We ran DFT-r2SCAN on MgCa₂GeN (P4/mmm, No. 123) and found that its energy width ΔE of the hyperbolic window is 0.57 eV and its average imaginary part of the interband relative permittivity (800–2500 nm) is 8.0.
When scheelite-type VLuO₄ is calculated with DFT-r2SCAN, the principal EFG component Vzz at the Lu site is -6.83 ×10²¹ V/m², the ηQ(Lu) is 0.00, the Lu quadrupolar coupling constant CQ (absolute value) is 577 MHz, the highest Lu NQR frequency is 124 MHz, the principal EFG component Vzz at the V site is 5.56 ×10²¹ V/m² and the ηQ(V) is 0.00.
We ran DFT-r2SCAN on the Zr-Ta compound Zr₄Ta₃ (I4/mmm, No. 139) and found that its calculated Eg is 0.00 eV.
When Na₂InCrS₄ (sodium indium chromium sulfide) (P2/m, No. 10) is calculated with r2SCAN shifted to the HSE06 gap, the long-wavelength limit of the optical refractive index n∞ is 2.43, the electronic part of the relative permittivity (εel) is 5.90, the n(589 nm) is 2.61, the long-wavelength birefringence is 0.191, the Δn at 589 nm is 0.265 and the direct absorption onset at α = 1 μm⁻¹ is 2.88 eV.
We ran DFT-HSE06 on Cs₃FeBr₅ (cesium iron bromide) (I4/mcm, No. 140) and found that its calculated Eg is 3.50 eV.
We ran DFT-r2SCAN on MgPtZn2 (Pnma) and found that its plasma energy ħω_p is 4.89 eV, its rms electron group velocity at EF is 6.44 ×10⁵ m/s, its ρλ is 14.2 ×10⁻¹⁶ Ω m², its minimum unscreened plasma frequency is 4.66 eV, its maximum plasma energy ħω_p is 5.20 eV and its product of bulk resistivity and mean free path (ρ0λ) along the optimal axis is 12.6 ×10⁻¹⁶ Ω m².
We ran r2SCAN+rVV10 on Y₆Ge₂SiSe₃ (C2/m, No. 12) and found that its ratio of absorption cross-section to particle volume for a small sphere suspended in water at wavelengths of 400 to 700 nm is 16 μm²/μm³ and its ratio of absorption cross-section to particle volume for a small sphere suspended in water at wavelengths of 700 to 1350 nm is 6.6 μm²/μm³.
When C₁₆H₁₂N₂O (P1̄, No. 2) is calculated with DFT-HSE06, the calculated Eg is 3.73 eV.
We ran r2SCAN+rVV10 on LiSbBr₄ (P2/m, No. 10) and found that its in-plane electron effective mass is 0.42 mₑ, its electron density-of-states effective mass is 0.74 mₑ, its effective density of states at the conduction band edge at 300 K is 1.6e+19 cm⁻³, its splitting between the lowest and second-lowest conduction bands is 0.86 eV, its mh* is 0.94 mₑ and its in-plane effective mass of holes is 0.85 mₑ.
When ZrPtCuZn (F-43m) is calculated with DFT-r2SCAN, the per-atom electron population of the occupied Zn(3d) states is 10 and the centroid of the occupied Zn 3d PDOS (EF = 0) is -7.24 eV.
We ran r2SCAN+rVV10 shifted to the HSE06 gap on K2AuCl4 (P4/mmm) and found that its long-wavelength limit of the optical refractive index n∞ is 1.93, its electronic part of the relative permittivity (εel) is 3.71, its long-wavelength birefringence is 0.447, its Δn at 589 nm is 1.325, its direct absorption onset at α = 1 μm⁻¹ is 1.79 eV and its calculated absorption onset energy minus bandgap is 0.05 eV.
When TlSe-type In₀.₅Ga₀.₅Se is calculated with DFT-HSE06, the calculated Eg is 0.11 eV.